DFT results

## ordered WSe0.75Te1.25 [Cm]
rev-vdW-DF2 results
formation energy: -0.22 eV/atom